compound  symmetry  case  theory  migration barrier for 3D percolation [eV]
titanium(IV) oxide  I41/amd  Ar_i diffusion, anatase, q = 0  r²SCAN  0.58